Crystal; Symmetry; System; Theory; Remark; Result
a-SiO2 with 4.1 OH/nm²; -; etch step (*O)2SiF(OH) + HCl(g) → (*O)2SiClF + H2O(g) (HCl replacing OH), reactant-state bonds at one Si centre: r(Si–F) = 1.59 Å, r(Si–O) = 1.59/1.61/1.63 Å, cell area = 1.45 nm²; transition-state theory on RPBE//r2SCAN+rVV10; "r2SCAN+rVV10 missed its lab check on barriers; one patch of a glass that a learned potential made; one site of one small amorphous model; the reference surface relaxed to a lower form; the surface is metastable, as it has a lower form"; "log10 of the rate in s⁻¹ at which a free site reacts over the barrier with the gas at 1 Torr, 25 °C -15.1; log10 of the rate in s⁻¹ at which a free site reacts over the barrier with the gas at 1 Torr, 250 °C -7.8; log10 of the rate in s⁻¹ at which a free site reacts over the barrier with the gas at 1 Torr, 600 °C -3.8"
Sb interstitial in a-Si2N2O; -; q = -1, average of the lowest-energy sites of the cells; r²SCAN; "this method missed its lab check; a learned potential made the glass; the guest binds to a flaw of the glass in some cells"; nearest-neighbor distance of Sb 2.22 Å
monoclinic HfO2; P21/c; Zr on Hf's site next to a vacancy of O, on the O site with 4 Hf neighbours at a mean 2.20 Å, net spin 0 μB at charge 0 and 1 μB at charge -1; r²SCAN; "the host also self-traps holes; such values missed their lab check"; 0 K emission peak width (FWHM) for capture of a VBM hole by the -1 charge state 0.47 eV
amorphous InGaZnO4 of low density (5.53 g/cm³); -; "O atom (bonded to 1 In, 1 Ga and 1 Zn; 3.37 Å from the defect) at interstitial H (charge +1; as a hydroxyl; nearest metals Zn at 2.4 Å, Ga at 2.5 Å, Ga at 2.5 Å, In at 2.6 Å and In at 3.0 Å)"; r²SCAN; "not checked against measurements; a learned potential made the glass; without the cell's charged background, about 0.2 eV higher per unit of positive charge; with the core hole its sign may differ"; "initial-state O 1s core-level shift (CLS) from the mean O binding energy in the defect-free film -0.05 eV; O 1s BE shift (initial state only, same atom, defective minus pristine) 0.13 eV"